{"compound": "Sc2ZrGe3", "space_group": "Cmcm, orthorhombic", "system": "(201) slab", "method": "DFT-r2SCAN", "surface energy [J/m²]": 1.32}
{"compound": "BaSrAs", "space_group": "R3m, rhombohedral", "method": "vdW-DF-cx", "net spin moment [μ_B/atom]": 0.30}
{"compound": "CrTi23O48", "space_group": "P1, triclinic", "method": "DFT-r2SCAN", "atomic volume [Å³/atom]": 11.9}
{"compound": "Si2S3", "space_group": "P-31m, trigonal", "method": "r2SCAN+rVV10", "remark": "no self-trapped carrier was found", "self-trapping energy E_ST of a hole [eV]": 0.00}
{"compound": "K8Tl3MgTaO3F12", "space_group": "I4mm, tetragonal", "method": "DFT-r2SCAN", "atomic volume [Å³/atom]": 17.9}
{"compound": "B2O3", "space_group": "P-62c, hexagonal", "method": "r2SCANh", "computed band-gap energy [eV]": 8.07, "measured": "B2O3 (phase not stated): band gap = 9.0 eV"}
{"compound": "Cs5AsS4F2", "space_group": "Cm, monoclinic", "method": "HSEsol", "heat of formation [eV atom⁻¹]": -1.54}
{"compound": "Pb12HgZr11O36", "space_group": "P1", "system": "(01-1) surface", "method": "DFT-r2SCAN", "remark": "may be polar", "surface energy [J/m²]": 0.91}